Calculated properties

formula, symmetry, system, theory, remark, result
beta-gallium oxide, -, "P dopant on an O site, charge +2, spin 1/2, on the O site with 3 Ga at a mean 1.91 Å, about C1 symmetry, nucleus: O with 3 Ga at 1.82 to 1.92 Å, 3.07 Å from the atom with the most spin", HSE06, this charge is never the stable one, smallest-magnitude principal value of the ¹⁷O hyperfine tensor -7.90 MHz; intermediate-magnitude principal value of the ¹⁷O hyperfine tensor -8.05 MHz; principal component of A(¹⁷O) with the largest absolute value -23.3 MHz; core-polarisation term of the isotropic ¹⁷O HFCC 3.93 MHz
"4H-SiC(0001), with one OH on each top Si atom", -, "etch step (*C)3Si(OH) + HF(g) + HF(g) → (*C)2SiF(OH) + *CH + HF(g) (HF breaking the Si-C back bond, with a second HF as the proton's relay), 0.98 nm² cell", r2SCAN+rVV10, this method missed its lab check on barriers; on the hexagonally stacked one of this polytype's two terraces, E_act (adsorbed reactants → TS) 3.33 eV; saddle-point energy relative to the separated-reactant asymptote 2.21 eV; reverse barrier height measured from the adsorbed product state 1.28 eV
an isolated pair of neutral Rh and Pb atoms, -, "lowest electronic state found, head-on collision, by centre-of-mass energy", scalar-relativistic ωB97M-V, not checked against measurements, minimum interatomic separation R_min in a collision at 1000 eV 0.754 Å; minimum interatomic separation R_min in a collision at 3000 eV 0.554 Å
amorphous In-Zn oxide (In:Zn = 1:3), -, "In atom (with a share of the trapped electrons; neighbours O at 2.11, 2.12, 2.16, 2.36 and 2.44 Å; nearest metal In at 2.79 Å; 4.25 Å from the defect) at interstitial H (charge -1; as a hydroxyl; nearest metals Zn at 2.4 Å, Zn at 2.5 Å, Zn at 2.6 Å, Zn at 2.6 Å and Zn at 2.7 Å)", r²SCAN, "not checked against measurements; a learned potential made the glass; it may ionize in a larger cell; metals trap two of the electrons, and in HSE06 such forms are almost never as stable as charge +1; without the cell's charged background, about 0.2 eV higher per unit of positive charge; with the core hole its sign may differ", initial-state In 1s core-level binding energy shift relative to the In average in the defect-free film 0.10 eV; initial-state In 1s core-level binding energy shift relative to the same atom in the defect-free structure 0.24 eV
melt-quenched amorphous InGaZnO4 (quench rate 270 K/ps), -, "O atom (bonded to 3 In and 1 Zn at 2.05 to 2.34 Å), pristine, quenched model 7", HSE06 on r2SCAN geometries, such values missed their lab check; a learned potential made the glass, nuclear quadrupole coupling constant C_Q of ¹⁷O 2.34 MHz
β-silicon nitride, -, "N interstitial, charge +2, spin 1/2, about Cs symmetry, nucleus: N with 3 Si at 1.67 to 1.74 Å, 2.57 Å from the atom with the most spin", DD-PBE0 on HSE06 geometries, -, ¹⁴N isotropic hyperfine coupling constant 10.7 MHz; dipolar hyperfine coupling T of ¹⁴N (A∥ = A_iso + 2T) 4.24 MHz; ¹⁴N nuclear quadrupole coupling constant -1.66 MHz; site spin magnetisation (Voronoi-cell integration) 0.073 electrons
electron-impact dissociative attachment of HSCH2CH2SH gas forming HSCHCH2SH and H⁻, -, "parent molecule: 1,2-ethanedithiol", ωB97M-V//ωB97X-D3(BJ), not checked against measurements, thermochemical threshold at 0 K 3.17 eV
a free-standing (100) film of 6 cation layers cut from polar orthorhombic (Pca21) HfO2, -, "polar axis c, with 1 × (3 O replaced by 2 N) on each face per 25 Å² cell", one-shot HSE06 on r2SCAN+rVV10 orbitals and geometries, this method missed its lab check; the k-mesh can miss a band edge, ionization energy from the bulk VBM averaged over both surfaces 8.61 eV
clean (0001) facet of Ru, -, "reaction HfCl4 → HfCl3* + Cl* at a full inhibitor layer of benzaldehyde (bound by benzaldehyde → C7H5O* + ½ H2; 2.5 per nm²), less one molecule per cell,, A = 1.57 nm² per cell", r2SCAN+rVV10, "not checked against measurements; an unconfirmed saddle; the inhibitors move aside, over an unknown barrier", "ΔE‡ relative to the separated reactants -0.72 eV; surface reaction barrier starting from the adsorbed state 0.91 eV; change in transition-state energy due to the inhibitor (inhibited − uninhibited, most favorable site on each) 2.09 eV"
amorphous In-Zn mixed oxide with a molar In-to-Zn ratio of 1:1, -, "O atom (bonded to 3 Zn; 3.62 Å from the defect) at an O vacancy holding one H (charge +1; as H on metal; the missing O was bonded to 2 In and 1 Zn; nearest metals Zn at 1.9 Å, In at 1.9 Å, In at 2.1 Å, Zn at 3.4 Å and Zn at 3.5 Å)", r²SCAN, "not checked against measurements; a learned potential made the glass; without the cell's charged background, about 0.2 eV higher per unit of positive charge; with the core hole its sign may differ", initial-state O 1s core-level binding energy shift relative to the O average in the defect-free film -0.30 eV; initial-state O 1s core-level binding energy shift relative to the same atom in the defect-free structure 0.05 eV
clean GaAs(001)-β2(2×4), -, "reaction Zn(CH3)2(g) → ZnCH3* + CH3* (dissociative adsorption) at the two atoms of one dimer (bare As and bare As), the dimer is a top one, 2.55 nm² cell", transition-state theory on r2SCAN+rVV10, this method missed its lab check on barriers; a lower path may exist, "log10 r (r in s⁻¹ per free site), from the gas phase at 1 Torr and 400 °C -7.1; log10 r (r in s⁻¹ per free site), from the gas phase at 1 Torr and 550 °C -5.3; log10 r (r in s⁻¹ per free site), from the gas phase at 1 Torr and 700 °C -4.1; log10 of the rate constant in s⁻¹ from the adsorbed state at 400 °C -0.1; log10 of the rate constant in s⁻¹ from the adsorbed state at 550 °C 2.2; log10 of the rate constant in s⁻¹ from the adsorbed state at 700 °C 3.8"
"Cu single atom + V_S(top) + V_S(bottom), nearest pair, in free-standing 1T-HfS2 monolayer", -, -, RPBE on r2SCAN+rVV10 geometries, the same calculation in r2SCAN+rVV10 missed its lab check, "binding energy at the most stable site, relative to the free atom (positive = bound) 2.78 eV; E_TS (through-sheet penetration, free atom = 0) -1.78 eV; energy relative to an adatom on the pristine sheet at its deepest site -0.81 eV; energy at the through-sheet saddle point with respect to an adatom on the defect-free sheet 0.19 eV"
N dopant at the O site of amorphous Ga-Zn-O with cation ratio Ga:Zn = 1:1, -, "O site, first coordination shell in the undefected structure: 2 Ga (1.84, 1.89 Å) + 1 Zn (1.91 Å)", HSE06 (relaxed in HSE06), "a learned potential made the glass; not checked against measurements, and a related check on crystals missed; one site in one model", "ΔE for filling V_O with ½N2 (q = 0 → -1, E_F = E_CBM, negative if favorable) -0.56 eV; ΔE for filling V_O with ½N2 (q = +2 → -1, E_F = E_CBM, negative if favorable) -2.04 eV"
amorphous Ga-Zn mixed oxide with a molar Ga-to-Zn ratio of 5:1, -, "O atom (bonded to 3 Ga; 2.96 Å from the defect) at interstitial H (charge -1; as a hydroxyl; nearest metals Ga at 2.4 Å, Ga at 2.6 Å, Ga at 2.6 Å, Ga at 2.8 Å and Zn at 2.8 Å)", r²SCAN, "such values missed their lab check; a learned potential made the glass; it may ionize in a larger cell; metals trap two of the electrons, and in HSE06 such forms are almost never as stable as charge +1; includes a lasting rearrangement of the glass; the sign means little, as η is near 1", nuclear quadrupole coupling constant C_Q of ¹⁷O -4.39 MHz; asymmetry parameter η of the electric field gradient tensor 0.95
breakdown of CH2C(O)NC already adsorbed on nickel (111) into CH2CO* and CN*, -, -, rev-vdW-DF2, -, "N–C distance in the transition state, breaking bond 1.97 Å; TS imaginary mode frequency with a frozen slab (absolute value) 301 cm-1; q_ads(TS), net Bader charge -0.83 e; zero-point vibrational energy correction to the forward reaction barrier -0.11 eV"
wurtzite Al0.75Sc0.25N alloyed with B at 4.17% of the cation sites, -, "fully relaxed, single Al34Sc12B2N48 SQS", GGA-PBEsol, -, "ε_11^S (static, ⊥ c) 9.93; low-frequency dielectric constant for E ∥ c, clamped cell 13.37"
"loss of one F atom from adsorbed AlH(CH3)F to the Al/Ir-terminated IrAl(110) surface, leaving AlH(CH3)* and F*", -, -, r2SCAN+rVV10//rev-vdW-DF2, this method puts whole depositions too far uphill; a bond is so stretched that an adsorbate may be little more than its pieces, ΔE of reaction with adsorbates at infinite separation 1.08 eV
"amorphous mixed oxide of indium, gallium and zinc in the atomic proportions 3:1:2", -, "Ga atom (bonded to 4 O; 3.67 Å from the defect) at interstitial H (charge +1; as a hydroxyl; nearest metals Zn at 2.5 Å, In at 2.5 Å, Zn at 2.7 Å, In at 2.8 Å and Ga at 3.5 Å)", r²SCAN, "not checked against measurements; a learned potential made the glass; includes a lasting rearrangement of the glass; without the cell's charged background, about 0.2 eV higher per unit of positive charge; with the core hole its sign may differ", initial-state Ga 1s core-level binding energy shift relative to the Ga average in the defect-free film 0.22 eV; initial-state Ga 1s core-level binding energy shift relative to the same atom in the defect-free structure 0.23 eV
amorphous Al2O3 with 7.2 OH per nm², -, "reaction [C6H5N]H* + MoO2Cl2 → [C6H5N]MoO2Cl* + HCl at a full inhibitor layer of aniline (bound by aniline + OH* → C6H6N* + H2O; 4.5 per nm²), less one molecule per cell,, 1.11 nm² cell, gas at 10 Pa", transition-state theory on rev-vdW-DF2//r2SCAN+rVV10, not checked against measurements; one patch of a glass that a learned potential made; the slab has a lower form; with estimated vibrations, "log10 of the site-normalized net reaction rate in s⁻¹ at 250 °C, with competing channels neglected -3.5; log10 of the site-normalized net reaction rate in s⁻¹ at 400 °C, with competing channels neglected -3.0; log10 of the site-normalized net reaction rate in s⁻¹ at 550 °C, with competing channels neglected -2.6"
Cl-covered Si(001)-2×1 with rebonded SB steps, -, "reaction H(g) + Cl* → HCl(g) (abstraction by a radical) at a surface Si atom that is rebonded to a step, 4.73 nm² cell", transition-state theory on r2SCAN+rVV10, this method missed its lab check on barriers, "log10 r (r in s⁻¹ per free site), from the gas phase at 1 Torr and 400 °C 4.5; log10 r (r in s⁻¹ per free site), from the gas phase at 1 Torr and 600 °C 4.8; log10 r (r in s⁻¹ per free site), from the gas phase at 1 Torr and 800 °C 5.1; log10 r (r in s⁻¹ per free site), from the gas phase at 1 Torr and 1000 °C 5.2"
gas-phase DEA pathway from HfCl(NH2)3 to the fragment anion NH2⁻ and its neutral counterpart HfCl(NH2)2, -, -, PBE0-D3(BJ)//ωB97X-D3(BJ), not checked against measurements, thermochemical threshold at 0 K 3.94 eV
"amorphous mixed oxide of indium, gallium and zinc in the atomic proportions 1:3:2", -, "O atom (bonded to 2 Ga and 1 Zn; 3.07 Å from the defect) at an O vacancy (charge 0; the missing O was bonded to 1 In and 3 Ga; nearest metals Ga at 1.4 Å, Ga at 1.5 Å, Ga at 2.4 Å, In at 2.4 Å and Ga at 3.2 Å)", HSE06 on r2SCAN geometries, "such values missed their lab check; a learned potential made the glass; the sign means little, as η is near 1", nuclear quadrupole coupling constant C_Q of ¹⁷O 4.40 MHz
"amorphous mixed oxide of indium, gallium and zinc in the atomic proportions 5:1:6", -, "O atom (bonded to 1 In, 1 Ga and 1 Zn; 2.95 Å from the defect) at an O vacancy (charge 0; the missing O was bonded to 2 In and 2 Zn; nearest metals In at 1.4 Å, Zn at 2.2 Å, Zn at 2.6 Å, Zn at 2.6 Å and In at 2.7 Å)", HSE06 on r2SCAN geometries, such values missed their lab check; a learned potential made the glass, nuclear quadrupole coupling constant C_Q of ¹⁷O 5.15 MHz
W2N (ditungsten nitride), No. 141, "randomly distributed substitutional Si on W sites, c = 6.2/100 per lattice site, or 9% relative to W sites only", LDA on PBEsol geometries, many defects may have changed form on relaxing, "electronic density of states at the Fermi energy, N(E_F) 0.45 states/(eV atom)"